compound, space group, system, theory, donor depth below E_c [eV], acceptor ionization energy [eV], distance of the deepest charge transition level from the closer band edge [eV], acceptor PL peak energy [eV], classical barrier for nonradiative carrier capture [eV]
SrGa2Se4, Fddd, As on Se's site, "r2SCAN, against HSE06's band edges", 2.23, 1.20, 1.20, 1.34, 0.83